Formula; Theory; Remark; Barrier to pass through the sheet from its deepest site [eV]
one Zr atom on free-standing monolayer InSe with one Se vacancy in the upper face; r²SCAN+rVV10; "not checked against measurements; leaving the opening costs more"; 1.74
one Re atom on a perfect, vacancy-free 1T-ZrS2 ML sheet (freestanding); HSE06+rVV10 on r²SCAN+rVV10 geometries; not checked against measurements; 1.88
one Mo atom on a perfect, vacancy-free 1T-SnS2 ML sheet (freestanding); rev-vdW-DF2 on r²SCAN+rVV10 geometries; "not checked against measurements; assumes that the spin changes freely; a lower state that displaces an atom of the sheet isn't counted"; 1.92
one Y adatom on free-standing monolayer 1H-MoS2 carrying a columnar O double substitution of S; RPBE on r²SCAN+rVV10 geometries; not checked against measurements; 4.58